DFT results

NbAl3 in I4/mmm, D022 structure, under a constant hydrostatic tension of 2 GPa, in tension along [100], other stresses relaxed, stress and strain counted from the hydrostatic state by DFT (r2SCAN) (remark: past the first instability in r2SCAN) -> transverse strain (along [010], at 15% tensile strain) -5.2 %, transverse strain (along [010], at 15.7% tensile strain) -5.8 %, transverse strain (along [010], at 16.2% tensile strain) -6.3 %, transverse strain (along [010], at 16.9% tensile strain) -7.0 %, transverse strain (along [010], at 17.5% tensile strain) -8.6 %
GaSb in F-43m, in compression along [110], other stresses relaxed by DFT (r2SCAN) -> transverse strain (along [001], at 0.8% compressive strain) 0.3 %, transverse strain (along [001], at 2% compressive strain) 0.8 %, transverse strain (along [001], at 4% compressive strain) 1.6 %, transverse strain (along [001], at 6% compressive strain) 2.4 %, transverse strain (along [001], at 8% compressive strain) 3.2 %, transverse strain (along [001], at 10% compressive strain) 4.0 %
cubic Ni (nickel) in Fm3̄m, No. 225, in tension along [100], other stresses relaxed by DFT (PBEsol) (remark: past the first instability in PBEsol) -> transverse strain (perpendicular to the load and to [010], at 15% tensile strain) -3.8 %, transverse strain (perpendicular to the load and to [010], at 17.5% tensile strain) -4.3 %, transverse strain (perpendicular to the load and to [010], at 20% tensile strain) -4.8 %, transverse strain (perpendicular to the load and to [010], at 22.5% tensile strain) -5.1 %, transverse strain (perpendicular to the load and to [010], at 25% tensile strain) -5.4 %, transverse strain (perpendicular to the load and to [010], at 27.5% tensile strain) -5.7 %
cubic ZrN (zirconium(III) nitride) in Fm3̄m, No. 225, in tension along [111], other stresses relaxed by DFT (r2SCAN) (remark: past the first instability in r2SCAN) -> transverse strain (along [1-10], at 20% tensile strain) -3.7 %, transverse strain (along [1-10], at 22.5% tensile strain) -3.9 %, transverse strain (along [1-10], at 25% tensile strain) -4.0 %, transverse strain (along [1-10], at 27.5% tensile strain) -4.1 %, transverse strain (along [1-10], at 30% tensile strain) -4.1 %, transverse strain (along [1-10], at 32.5% tensile strain) -4.2 %
rhombohedral GeTe (germanium(II) telluride) in R3m, No. 160, polar rhombohedral structure, in tension along [10-1-1], other stresses relaxed by DFT (r2SCAN) -> transverse strain (along [-12-10], at 7.5% tensile strain) -0.4 %, transverse strain (along [-12-10], at 8.8% tensile strain) -0.5 %, transverse strain (along [-12-10], at 10% tensile strain) -0.6 %, transverse strain (along [-12-10], at 12.5% tensile strain) -1.0 %
AlAs in F-43m, in compression along [110], other stresses relaxed by DFT (r2SCAN) -> transverse strain (along [001], at 0.8% compressive strain) 0.4 %, transverse strain (along [001], at 2% compressive strain) 0.9 %, transverse strain (along [001], at 4% compressive strain) 1.8 %, transverse strain (along [001], at 6% compressive strain) 2.6 %, transverse strain (along [001], at 8% compressive strain) 3.4 %, transverse strain (along [001], at 10% compressive strain) 4.2 %
orthorhombic HfSi₂ (hafnium disilicide) in Cmcm, No. 63, C49 structure, axes c < a < b, in tension along [001], other stresses relaxed by DFT (r2SCAN) -> transverse strain (along [100], at 1% tensile strain) -0.3 %, transverse strain (along [100], at 2.5% tensile strain) -0.7 %, transverse strain (along [100], at 5% tensile strain) -1.2 %, transverse strain (along [100], at 7.5% tensile strain) -1.7 %, transverse strain (along [100], at 10% tensile strain) -2.2 %
cubic NaCl (common salt) in Fm3̄m, No. 225, in tension along [111], other stresses relaxed by DFT (r2SCAN) -> transverse strain (along [1-10], at 15% tensile strain) -2.9 %, transverse strain (along [1-10], at 17.5% tensile strain) -3.1 %, transverse strain (along [1-10], at 20% tensile strain) -3.3 %